GGA-PBEsol gives the (100) Co3Ag2Al surface (space group C2/m) (8.1-Å-thick slab) a specific surface energy of 1.84 J m-2.

HSE06 hybrid DFT gives the (100) surface of NbWMo4 (space group Cmm2) (6.3 Å film) (remark: doubtful: it includes the strain energy of another functional's geometry) a specific surface energy of 3.67 J m-2.

MACE-MPA-0 (machine-learned potential) gives the (001) Zr6NO2 surface (space group Pnnm) (9.7-Å-thick slab) a specific surface energy of 1.53 J m-2.

DFT-LDA predicts that the (11-20) CoNiCuAl2 surface (space group P3m1) (7.8-Å-thick slab) (remark: doubtful: it includes the strain energy of another functional's geometry) has a specific surface energy of 1.91 J m-2.

HSE06 hybrid DFT gives the (100) FrRb4H5 surface (space group Immm) (8.5-Å-thick slab) a specific surface energy of 0.23 J m-2.

r2SCAN+rVV10 predicts that the (101) surface of Y6In3O2 (space group I4/mmm) (4.6 Å film) has a specific surface energy of 1.14 J m-2.

DFT-LDA gives the (010) FeAuSb4 surface (space group P21/c) (12.8-Å-thick slab) (remark: doubtful: it includes the strain energy of another functional's geometry) a specific surface energy of 0.80 J m-2.

HSE06 hybrid DFT gives the (001) Ta5WMo6 surface (space group Immm) (6.8-Å-thick slab) (remark: doubtful: it includes the strain energy of another functional's geometry) a specific surface energy of 3.22 J m-2.

r2SCAN meta-GGA gives the (110) YScAuAg surface (space group F-43m) (9.8-Å-thick slab) a specific surface energy of 1.09 J m-2.

GGA-PBEsol gives the (010) HfIrAl2 surface (space group Cmcm) (14.3-Å-thick slab) a specific surface energy of 2.01 J m-2.

AM05 gives the (11-20) surface of TiNb2Ru3 (space group P-3m1) (4.4 Å film) (remark: doubtful: it includes the strain energy of another functional's geometry) a specific surface energy of 2.37 J m-2.

DFT-LDA gives the (010) InGaAlP3 surface (space group Cc) (17.8-Å-thick slab) (remark: doubtful: it includes the strain energy of another functional's geometry) a specific surface energy of 0.98 J m-2.

rev-vdW-DF2 predicts that the (11-20) YScAl2N4 surface (space group R3m) (6.2-Å-thick slab) (remark: doubtful: it includes the strain energy of another functional's geometry) has a specific surface energy of 2.19 J m-2.

r2SCAN+SOC predicts that the (110) surface of SrLa2 (space group I4/mmm) (13.2 Å film) has a specific surface energy of 0.60 J m-2.

r2SCAN meta-GGA gives the (010) surface of PdCu5Zn6 (space group Cmmm) (11.4 Å film) a specific surface energy of 1.51 J m-2.

DFT-LDA gives the (11-20) TaWMo2C4 surface (space group P3m1) (4.4-Å-thick slab) (remark: doubtful: it includes the strain energy of another functional's geometry) a specific surface energy of 3.93 J m-2.

r2SCAN meta-GGA gives the (110) VRuRhZn surface (space group F-43m) (6.3-Å-thick slab) a specific surface energy of 2.49 J m-2.

GGA-PBEsol gives the (11-20) MgCd2Se3 surface (space group P-3m1) (7.9-Å-thick slab) a specific surface energy of 0.58 J m-2.

PET-OMat-S (machine-learned potential) predicts that the (10-10) AuAg5 surface (space group P-62m) (17.1-Å-thick slab) has a specific surface energy of 0.83 J m-2.

vdW-DF-C09 predicts that the (100) FeRh2Pt surface (space group I-4m2) (3.8-Å-thick slab) (remark: doubtful: it includes the strain energy of another functional's geometry) has a specific surface energy of 2.92 J m-2.

r2SCAN+rVV10 gives the (001) surface of ZrNi4P2 (space group P42/mnm) (5.3 Å film) (remark: doubtful: it includes the strain energy of another functional's geometry) a specific surface energy of 2.42 J m-2.

r2SCAN meta-GGA predicts that the (10-10) Mn3Ga surface (space group P63/mmc) (8.8-Å-thick slab) (remark: not the ground state; doubtful: it includes the strain energy of another functional's geometry) has a specific surface energy of 1.60 J m-2.

r2SCAN meta-GGA gives the (010) Y6PdCu5 surface (space group Cmmm) (21.8-Å-thick slab) a specific surface energy of 1.17 J m-2.

r2SCAN meta-GGA predicts that the (11-20) Zr4RuAlC2 surface (space group P-6m2) (8.1-Å-thick slab) has a specific surface energy of 1.97 J m-2.